At the a mean-field microkinetic model on r²SCAN+rVV10//rev-vdW-DF2 (worse than guessing on published processes) level, thermal ALD of Ru on Ru(0001) using Ru(chd)(CO)3 and (CH3)2NNH2 (doses: 10 Pa for 2 s then 100 Pa for 10 s, with 5 s purges, chd: 1,3-cyclohexadiene) (remark: this model missed its lab check; the model has no sink for the precursor's carbon, so any that stays limits growth; unlimited, CVD-like growth from an endless supply of gas, with solid C favoured) shows a net Ru atom uptake per ALD cycle at 200 °C of 66 atoms/nm², a net Ru atom uptake per ALD cycle at 300 °C of 690 atoms/nm² and a net Ru atom uptake per ALD cycle at 400 °C of 94000 atoms/nm².